| compound | space group | functional | net moment [μB per atom] |
|---|---|---|---|
| Cs2TaNbO6 | C2/m, No. 12 | r2SCAN meta-GGA | 0.0 |